compound & symmetry & system & method & remark & result \\
\hline
reaction WSCl$_{3}$(g) → WSCl$_{2}$(g) + Cl(g) & - & - & ωB97M-V//ωB97X-D3(BJ) & not checked against measurements; a ground state's spin is unsure & bond strength (BDE, 0 K) 3.77 eV \\
F on O's site in amorphous In-Ga oxide (In:Ga = 1:2) & - & at an O site originally bonded to Ga at 1.79 Å, Ga at 1.83 Å & HSE06 & a learned potential made the glass; not checked against measurements; one site in one model & (+1/−1) transition level below the conduction band 0.02 eV \\
gas-phase dissociation V(O)Me2 → VMe2 + O & - & - & r²SCAN-D4//ωB97X-D3(BJ) & not checked against measurements & bond strength (BDE, 0 K) 6.87 eV \\
anatase TiO2 with 2 Y for Ti and 1 O vacancy in 16 formula units & - & lowest arrangement found, stress-free, space group P1 & r²SCAN+rVV10 & not checked against measurements; the anatase cell is probably only metastable & O contribution to the valence band maximum 0.95; fraction of Ti character at the bottom of the conduction band 0.96 \\
vacancy-compensated Ca-doped Pca2₁ HfO$_{2}$, Ca on 3.12% of cation sites and vacancies on 1.56% of O sites & - & (001) film at +1% biaxial strain, one quasi-random Hf31CaO63 cell, uniform polarization reversal with the polar and spacer layers swapping roles & r²SCAN+rVV10 & - & mean anion shift relative to the cation sublattice 0.529 angstrom; path-averaged effective charge of an anion -1.91 e \\
gas-phase ion-pair formation e⁻ + NbO(OMe) → Nb(OMe)⁺ + O⁻ + e⁻ & - & - & PBE0-D3(BJ)//ωB97X-D3(BJ) & not checked against measurements & thermodynamic threshold (T = 0 K) 12.07 eV \\
Si2ON2 & Cmc21 & Hf on Si's site & DD-RSH-CAM & - & FWHM at 300 K of the luminescence from electron capture by a centre of charge +1 0.85 eV \\
the gas-phase reaction Sn(iPr)(NMe2)3 + HF → SnF(NMe2)3 + C3H8 & - & - & ωB97M-V//PBE0-D3(BJ) & not checked against measurements & reaction enthalpy change, ΔH$_{rxn}$ (298 K) -86.4 kJ mol⁻¹; G(products) − G(reactants) at 298 K and 1 bar -97 kJ mol⁻¹; G(products) − G(reactants) at 500 K and 1 bar -104 kJ mol⁻¹; G(products) − G(reactants) at 700 K and 1 bar -111 kJ mol⁻¹ \\